At the r²SCAN-D4//ωB97X-D3(BJ) level, the gas-phase ligand exchange Ru(C2H5)Cp(CO)2 + SiH2Cl2 → RuHCp(CO)2 + SiHCl2CH2CH3 (remark: not checked against measurements; part of the path wasn't followed, so the barrier may be higher) shows an activation enthalpy at 298 K (from separated reactants, singlet path) of 168.1 kJ/mol.